DFT results

| compound | symmetry | system | theory | remark | result |
|---|---|---|---|---|---|
| gas-phase dissociative electron attachment e⁻ + TiCl2(NMe2) → TiCl(NMe2)⁻ + Cl | - | - | CCSD(T)//ωB97X-D3(BJ) | not checked against measurements; a ground state's spin is unsure; spin-contaminated | thermodynamic threshold energy at 0 K 4.23 eV |
| an isolated pair of neutral Ni and Sn atoms | - | lowest electronic state found, relative to the separate atoms | scalar-relativistic Hartree-Fock | not checked against measurements | pair interaction energy at an interatomic distance of 1.3 Å 43.06 eV; pair interaction energy at an interatomic distance of 1.4 Å 28.65 eV; pair interaction energy at an interatomic distance of 1.5 Å 18.87 eV; pair interaction energy at an interatomic distance of 1.6 Å 12.54 eV; pair interaction energy at an interatomic distance of 1.8 Å 5.725 eV; pair interaction energy at an interatomic distance of 2 Å 2.597 eV |
| a free-standing (011) film of 8 cation layers cut from polar orthorhombic (Pca21) ZrO2 | - | polar axis c, at -3% biaxial strain, bare, faces named by its polarization as cut | r²SCAN+rVV10 | not checked against measurements; the film left that phase as it relaxed, and what it became depends on the search | excess stress per surface in the direction of the 5.12 Å cell edge (positive values tensile) -2.44 N/m; excess stress per surface transverse to the 5.12 Å cell edge (positive values tensile) 10.26 N/m; excess shear stress per face along the 5.12 Å cell edge (absolute value) 0.02 N/m |
| the (10-12)[1-210] symmetric tilt grain boundary in hcp Re | - | - | PBEsol | the same calculation in r2SCAN missed its lab check | σ$_{GB}$ (grain boundary energy) 0.707 J/m^2 |
| β-Si3N4 | P63/m | Pt on Si's site, charge -1, spin 1/2, about C1 symmetry, nucleus: Pt with 4 N at 1.97 to 2.12 Å, part of the defect and with the most spin | r²SCAN on HSE06 geometries | transition-metal guests' couplings missed their lab check; much of the isotropic part may be the PAW potential's error; the orbital term is left out, and may be large; in a test radical the isotropic part was over 25% off the all-electron value | isotropic ¹⁹⁵Pt hyperfine coupling constant A$_{iso}$ -236 MHz |
| polar orthorhombic (Pca21) ZrO2 with Gd on 12.5% of the cation sites, Ti on 6.25% of the cation sites and compensating vacancies on 3.12% of the O sites | - | stress-free, one quasi-random Zr26Gd4Ti2O62 cell, single domain, axis 1 the long one and 3 along the polarization as counted from fluorite | LDA | not checked against measurements; the polar phase is strongly distorted | d33 piezoelectric coefficient -1.6 pm/V; d31 piezoelectric coefficient 0.8 pm/V; d32 piezoelectric coefficient -0.9 pm/V; d15 piezoelectric coefficient 2.2 pm/V; d24 piezoelectric coefficient 12.2 pm/V; thin-film piezoelectric coefficient d33,f along c, substrate-clamped -1.74 pm/V |
| InGaZnO$_4$ in the amorphous phase | - | Zn atom (bonded to 4 O; 4.00 Å from the defect) at an O vacancy holding one H (charge -1; as H on metal; the missing O was bonded to 1 In, 1 Ga and 2 Zn; nearest metals Ga at 1.7 Å, Zn at 2.0 Å, Zn at 2.4 Å, In at 3.1 Å and Ga at 3.2 Å) | r2SCAN | not checked against measurements; a learned potential made the glass; it may ionize in a larger cell; metals trap two of the electrons, and in HSE06 such forms are almost never as stable as charge +1; without the cell's charged background, about 0.2 eV higher per unit of positive charge; with the core hole its sign may differ | initial-state chemical shift of the Zn 1s binding energy from its mean in the defect-free film -0.32 eV; initial-state ΔBE(Zn 1s) vs. the same atom without the defect 0.17 eV |
| gas-phase dissociation AlH(nPr) → Al(nPr) + H | - | - | PBE0-D3(BJ)//ωB97X-D3(BJ) | not checked against measurements | BDE(0 K) 2.06 eV |